r2SCAN+rVV10 run on RbTmGeTe3 (P2_1/m, monoclinic) finished: mh* along b = 0.53 m₀, effective hole mass mh parallel to [101] = 0.93 m₀, effective mass of holes at an angle of 14° to [10−1] = 40 m₀
r²SCAN run on MgHgSi2As4 (I-4, tetragonal) finished: valence-band hole effective mass within the ab plane = 0.56 m₀, mh* (∥ c) = 0.41 m₀
r²SCAN run on NpHS (P-6m2, hexagonal) finished: valence-band hole effective mass within the ab plane = 5.2 m₀, mh* (∥ c) = 0.37 m₀
r2SCAN+rVV10 run on GdBi3O4Br4 (P4mm, tetragonal) finished: valence-band hole effective mass within the ab plane = 1.3 m₀
r2SCAN+rVV10 run on Ag3SbCl8 (C222, orthorhombic) finished: a-axis hole mass mh,a = 0.63 m₀, mh* (∥ c) = 1.4 m₀, mh* along b = 14 m₀
r2SCAN+rVV10 run on Cs2GaAlSe4 (C2, monoclinic) finished: hole effective mass at 7° from the normal to the ab plane = 1.2 m₀, mh at 7° to [100] = 1.3 m₀, mh* along b = 22 m₀
r²SCAN run on Na2Rh2GeO6 (C2/m, monoclinic) finished: mh* along b = 3.4 m₀, mh at 2° to [100] = 5.7 m₀
r²SCAN run on HgCd(CO3)2 (C2/c, monoclinic) finished: hole effective mass perpendicular to the bc plane = 1.9 m₀, mh* along b = 2.6 m₀, mh* (∥ c) = 9.4 m₀
r²SCAN run on La5MgRe3O16 (P-1, triclinic) finished: effective mass of holes at an angle of 25° to [1−1−1] = 17 m₀, effective mass of holes at an angle of 13° to [1−11] = 18 m₀
r2SCAN+U run on NaNi(CO3)(SO4) (P2_1, monoclinic) finished: mh* along b = 1.2 m₀, a-axis hole mass mh,a = 17 m₀
r2SCAN+rVV10 run on KHgI3·H2O (Pna2_1, orthorhombic) finished: mh* (∥ c) = 0.68 m₀, a-axis hole mass mh,a = 1.6 m₀, mh* along b = 1.6 m₀
r2SCAN+U run on Mg2CoWO6 (R3) finished: valence-band hole effective mass within the ab plane = 5.0 m₀, mh* (∥ c) = 16 m₀
r2SCAN+rVV10 run on AgIn2PSe2 (I-4m2, tetragonal) finished: valence-band hole effective mass within the ab plane = 0.58 m₀, mh* (∥ c) = 0.86 m₀
r²SCAN run on CsRb2Tl3F6 (C2/m, monoclinic) finished: mh* along b = 2.2 m₀, mh* (2° from c) = 5.5 m₀
r2SCAN+rVV10 run on K2SrNpBr8 (P2/m, monoclinic) finished: hole effective mass at 18° from the normal to the ab plane = 13 m₀, mh at 18° to [100] = 18 m₀
r²SCAN run on K2CdP2O6 (C2/m) finished: mh* (∥ c) = 0.51 m₀, mh* along b = 1.3 m₀, hole effective mass perpendicular to the bc plane = 15 m₀